Calculated properties

* ikunolite (Bi4S3) (R-3m), P substituting for S (6-fold site), 1 in 12: HSE06+D3(BJ) (remark: doubtful: it includes the strain energy of another functional's geometry) substitution energy E_sub 1.05 eV